Simulation summary

According to GGA-PBEsol, a kink in the [010]-oriented step on the (100) surface of titanium(III) nitride (TiN) [Fm-3m] (unreconstructed (13 -1 3) vicinal slab, 6.3 Å between kinks, 9.1 Å terraces, kink with a surplus of 0.5 N atoms relative to the crystal and its terraces) has a lowering of the kink energy by relaxation of 467 meV and a number of missing neighbours per kink (within 2.53 Å, beyond the straight step's) of 1.